Mo1 S4 W1 (space group Pm) was studied in GGA-PBEsol, where its DOS within ~0.4 eV of E_F equals 0.312 states/eV per atom. Mo3TiS5Se3 (space group P3m1) was studied in r²SCAN, where its DOS within ~0.4 eV of E_F equals 0.184 states/eV per atom. Hf4 Se5 Te3 (space group Cm) (ordered Cm structure with 54% unlike-atom pairs) was studied in r²SCAN, where its DOS within ~0.4 eV of E_F equals 0.130 states/eV per atom. In7 Pt3 (space group Im-3m) was studied in revTPSS (remark: doubtful), where its DOS within ~0.4 eV of E_F equals 0.280 states/eV per atom.